Simulation summary

Formula  Space group  System  Method  Calculated direct gap Eg,dir [eV]
LaLi2S4Y  I-4m2  -  PBEsol  2.130
Ge7Si  Cm  +1.5% uniaxial strain along [100]  HSE06@PBE  0.817
Ge3O8Pb  C2/m  -  HSE06@PBE  2.083
Co2GaNb2P  I-42d  -  HSE06  0.980
ordered SnSe0.5Te0.5  Pmn21  +1.6% uniaxial strain along [100]  r2SCANh  1.263
Hf2S8SnZr  P1  at 1.5 GPa  GW (G0W0@r2SCAN)  1.636
hexagonal GST147  P-3m1  -  HSE06  0.553
melilite-type Ba2CdGe2O7  -  on the lattice of Ba2CuGe2O7  HSE06  4.888